DFT results

Q: What does DD-PBE0 on HSE06 geometries give for lutetium on the hafnium site complexed with niobium on the hafnium site (Lu(Hf)–Nb(Hf)) in monoclinic HfO2 (charge +1, spin 1/2, about C1 symmetry, nucleus: Nb with 7 O at 1.89 to 2.25 Å, part of the defect, 3.7 Å from the atom with the most spin) (remark: transition-metal guests' couplings missed their lab check)?
A: The isotropic HFCC of niobium-93 is -2.03 MHz and the axial part (A∥ − A_iso)/2 of the niobium-93 hyperfine tensor is 0.35 MHz.

Task: estimate the PBEsol on HSE06 geometries result for Hf on Zr's site next to Nb on Zr's site in monoclinic ZrO2 (P21/c) (charge -1, spin 1, about C1 symmetry, nucleus: Nb with 7 O at 2.11 to 2.28 Å, part of the defect and with the most spin) (remark: transition-metal guests' couplings missed their lab check; much of the isotropic part may be the PAW potential's error; the PAW potential put a test molecule's isotropic part far off; the orbital term is left out, and may be large).
Answer: isotropic HFCC of niobium-93 -127 MHz